Simulation summary

harmonic transition-state theory on r2SCAN+rVV10//rev-vdW-DF2 run on reaction ZrCl4* + SiH3* → ZrCl3* + SiH3Cl* on Si-terminated ZrSi2(021) (axes c < a < b) (remark: the same calculation in rev-vdW-DF2 missed its lab check on barriers; the saddle has no imaginary mode on a rigid slab) finished: log10 of the site-normalized forward rate constant in s⁻¹ at unit coverages, 200 °C = 1.8, log10 of the site-normalized forward rate constant in s⁻¹ at unit coverages, 300 °C = 3.5, log10 of the site-normalized forward rate constant in s⁻¹ at unit coverages, 400 °C = 4.7, log10 of the reverse rate coefficient in s⁻¹ per surface site at 300 °C, for unit coverages of the reacting species = 10.4
HSE06 run on monoclinic zirconium dioxide, Zrᵢ, charge -1, spin 1/2, about C1 symmetry, nucleus: Zr with 7 O at 2.10 to 2.36 Å and 1 Zr at 2.63 Å, 5.11 Å from the atom with the most spin (remark: hardly checked against measurements for such a metal; much of the isotropic part may be the PAW potential's error; the isotropic part is numerically unsure by about 3 MHz; the orbital term is left out, and may be large; the isotropic part lacks core polarization) finished: ⁹¹Zr principal hyperfine coupling constant of smallest magnitude = 13.6 MHz, A(⁹¹Zr) principal value (middle in magnitude) = 29.0 MHz, zirconium-91 principal hyperfine coupling (largest in magnitude) = 36.4 MHz
scalar-relativistic ωB97M-V run on isolated neutral Cs–Lu diatomic system, lowest state found, referenced to the free atoms (remark: not checked against measurements) finished: V(r = 1.5 Å) = 46.32 eV, V(r = 1.6 Å) = 33.01 eV, V(r = 1.8 Å) = 17.11 eV, V(r = 2 Å) = 8.883 eV, V(r = 2.2 Å) = 4.583 eV, V(r = 2.4 Å) = 2.319 eV
rev-vdW-DF2 run on the reaction SiHN(CH3)2* → SiN(CH3)2* + H* on Si-terminated Mo5Si3(110) (remark: this method missed its lab check) finished: forward barrier Ea,fwd, referenced to the adsorbed reactant = 0.49 eV
PBEsol (partly with r2SCAN force constants) + T-matrix and Boltzmann transport run on wurtzite BeO (P63mc), P on O's site, charge -1, no free-carrier scattering, averaged over directions (remark: the same calculation in r2SCAN missed its lab check on dopants that give free carriers; the defect's scattering is probably a little low; the change in the bonds probably reaches beyond the atoms calculated) finished: lattice thermal conductivity at 300 K for a defect concentration of 1 × 10¹⁷ cm⁻³ = 370 W/(m·K), κL at 300 K with 1 × 10¹⁸ defects/cm³ = 365 W/(m·K), kL (300 K, defect conc. 1e19 cm⁻³) = 322 W/(m·K), κph (T = 300 K, N_def = 1 × 10²⁰ cm⁻³) = 180 W/(m·K), lattice thermal conductivity κL (300 K, 1e21 defects/cm³) = 65.5 W/(m·K)
ωB97M-V/C-PCM//B3LYP-D4 run on aqueous cleavage of the As-O bond of As(OH)2-OAs(OH)2 (a cluster model of the native oxide of a III-V compound of As) by OH⁻, 3 additional explicit water molecules, 1 M etchant, associative mechanism (remark: this method missed its lab check) finished: G(reactant complex) − G(separated reactants) at 25 °C = -29.7 kJ/mol, Gibbs free energy of the first transition state (As-O bond formation) relative to the separated reactants at 25 °C = 13.9 kJ/mol, G_rel of the intermediate (adduct, 25 °C, separated reactants as reference) = 2.6 kJ/mol, Gibbs free energy of TS2 (As–O bond cleavage) relative to the separated reactants at 25 °C = 39.3 kJ/mol, ΔGPC relative to isolated reactants (T = 25 °C) = -27.3 kJ/mol
ωB97M-V//ωB97X-D3(BJ) run on gas-phase dissociative electron attachment e⁻ + InMe2(nBu) → InMe(nBu)⁻ + CH3 (remark: not checked against measurements) finished: 0 K thermochemical threshold energy = 1.48 eV
PBEsol + Boltzmann transport with a constant mean free path run on hexagonal AuNa₂Sn₃ (P6₃/mmc), structure optimized with r2SCAN (remark: the same calculation in r2SCAN missed its lab check; the mean Hall coefficient's sign depends on the scattering that is assumed) finished: apparent carrier concentration from the magnitude of the mean Hall coefficient at 295 K = 0.339 ×10²² cm⁻³, μH/λ at 295 K (mean free path λ in nm) = 3.88 cm²/(V s)
r2SCAN+rVV10 run on (0001) face of β-Si₃N₄ bearing 6.0 NH₂ and 6.0 NH per 100 Å², reaction N-SiH3* + N → N-SiH2* + NH (hydrogen abstraction by a radical; following N-H* + SiH3(NiPr2) → N-SiH3* + HNiPr2; the grafted Si is bonded to one NH of the surface), slab area 1.50 nm² per cell (remark: charges from the smooth valence density) finished: net charge on the reacting Si atom from Bader analysis of the transition state = 2.35 e, net charge on the reacting H atom from Bader analysis of the transition state = -0.09 e, net charge on the reacting N atom from Bader analysis of the transition state = -0.26 e
HSE06 on r2SCAN geometries run on amorphous InGaZnO₄ with a low mass density of 5.53 g cm⁻³, O atom (bonded to 1 In, 2 Ga and 1 Zn at 1.85 to 2.50 Å), pristine, quenched model 8 (remark: such values missed their lab check; a learned potential made the glass) finished: ¹⁷O C_Q = 2.90 MHz
HSE06 run on rutile GeO2 (P42/mnm), Cu on Ge's site, charge -1, spin 1, about D2h symmetry, nucleus: O with 3 Ge at 1.87 to 1.91 Å, 4.43 Å from the atom with the most spin, mean of 8 alike finished: ¹⁷O A-tensor eigenvalue of smallest magnitude = -0.15 MHz, principal component of A(¹⁷O) with the second-largest magnitude = -0.20 MHz, principal component of A(¹⁷O) with the largest absolute value = -2.13 MHz, core-polarization contribution to the ¹⁷O isotropic hyperfine coupling constant = 0.43 MHz
B2GP-PLYP-D3(BJ)//ωB97X-D3(BJ) run on reaction Zr(GeH₃)Cl₃(g) → ZrCl₃(g) + GeH₃(g) (remark: not checked against measurements) finished: dissociation energy at 0 K = 2.48 eV